First-principles data

formula	case	theory	remark	result
O_ad on NiAl(100) (Al termination)	1.5 × 10¹⁴ O atoms/cm², lowest-energy position	BEEF-vdW on rescaled rev-vdW-DF2 geometries	the same calculation in rev-vdW-DF2 missed its lab check on pure metals; the clean slab may be magnetic	adsorption energy Ead of oxygen with μ_O = E(H₂O) − E(H₂) (gas-phase molecules, Ead < 0 exothermic) -1.89 eV
N adatom on W(100)	1.2 × 10¹⁴ N atoms/cm², lowest-energy position	rev-vdW-DF2	this method missed its lab check on pure metals	adsorption energy of N relative to gas-phase NH₃ − 3/2 H₂ (negative = exothermic) -1.38 eV